Computed values

Q: What does rVV10 give for CS2 (Cmce) (at 1.5 GPa)?
A: The lowest optical phonon frequency at Γ (imaginary shown as negative) is 55.39 1/cm.